With HISS, we obtain for HfAg5 [P4/mmm] a DOS within ~0.2 eV of EF of 0.469 states/eV per atom. Calculations on CsYHgF6 [P312] (-1% uniaxial strain along [0001]) with TM yield a uniaxial tensile stress (negative in compression) of -0.082 GPa. With r2SCAN+SOC, we obtain for tetragonal C3Hf2Zr [I4/mmm] a formation energy from the elements of -1.11 eV per atom. With HSE03, we obtain for trigonal In3Pd2 [P-3m1] a lowest zone-center optical phonon frequency (negative if imaginary) of 87.54 cm-1. Calculations on SnCd3S2Se2 [R3m] with PET-MAD-S 1.6 (machine-learned potential) yield a formation energy from the elements of -0.62 eV per atom. Calculations on tetragonal InTi5 [P4/mmm] with GGA-PBEsol yield a formation energy from the elements of -0.06 eV per atom. With r2SCAN+rVV10, we obtain for NiPtAl2 [P4/mmm] a volume per atom of 13.1 A^3/atom. With GGA-PBEsol, we obtain for hexagonal BiPSc2 [P6_3/mmc] a bulk modulus K of 82 GPa. Calculations on CsKAu2Se2 [Amm2] with PET-MAD-S 1.6 (machine-learned potential) yield a volume per atom of 33.9 A^3/atom. With HSEsol, we obtain for tetragonal AgAuSn [P4/nmm] a volume per atom of 19.7 A^3/atom. With r²SCAN, we obtain for rhombohedral BiO6ScSr2 [R-3] a lattice constant a of 5.833 Å, a cell parameter along the c axis of 14.09 Å, a D_calc of 6.303 g cm⁻³ and a mean nearest-neighbour (NN) spacing of 2.176 Å. With GGA-PBEsol, we obtain for monoclinic H4La4S2SeTe [C2/m] (+1.6% (001) biaxial strain) (remark: without LO-TO splitting) a highest-frequency Γ mode without LO–TO splitting of 1077 cm-1. Calculations on rhombohedral ordered In0.4Ga0.6P0.6As0.4 [R3m] with MACE-MPA-0 (machine-learned potential) yield a c44 of 26.22 GPa, a Hill-averaged Poisson ratio of 0.299, a Vickers hardness predicted by an empirical model of 4.566 GPa, a vL (polycrystal) of 4.761 km/s, a transverse elastic wave velocity in the polycrystal of 2.548 km/s and a Debye temperature ΘD from the average sound velocity of 292.5 K. Calculations on tetragonal Cu3RhTi4 [P4mm] with r2SCAN-L yield a volume per atom of 14.5 A^3/atom. With GGA-PBEsol, we obtain for cubic CHf3Zr [Pm-3m] a lowest zone-center optical phonon frequency (negative if imaginary) of 89.32 cm-1. Calculations on orthorhombic BeCd2Te5Zn2 [Imm2] with GGA-PBEsol yield a transverse elastic wave velocity in the polycrystal of 1.897 km/s and a Debye temperature ΘD from the average sound velocity of 205.6 K.